Simulation summary

| Formula | Space group | Case | Theory | Nearest Br–Al separation [angstrom] | off-center displacement of Br from the vacancy at the nearest ideal Pt site [angstrom] |
|---|---|---|---|---|---|
| PtAl2 (platinum dialuminide) | Fm-3m | Br at a vacancy trap on the Pt sublattice, Br at a site neighboring 8 Al | r2SCAN | 2.91 | 0.00 |